Calculated properties

| crystal | system | functional | remark | result |
|---|---|---|---|---|
| gas-phase reaction WOCl4 + H2 → W(O)HCl3 + HCl | - | ωB97M-V//PBE0-D3(BJ) | not checked against measurements | activation enthalpy at 298 K (one step, from separated reactants) 158.4 kJ/mol; Gibbs energy of activation at 298 K and 1 bar (one step, from separated reactants) 190 kJ/mol; Gibbs energy of activation at 500 K and 1 bar (one step, from separated reactants) 214 kJ/mol; Gibbs energy of activation at 700 K and 1 bar (one step, from separated reactants) 238 kJ/mol |
| gas-phase reaction AlMe2(dmae) → AlMe2 + dmae | dmae: 2-dimethylaminoethoxo | PBE0-D3(BJ) | not checked against measurements | bond dissociation enthalpy at 298 K 536.9 kJ/mol; reaction entropy at 298 K and 1 bar 213 J/(mol K) |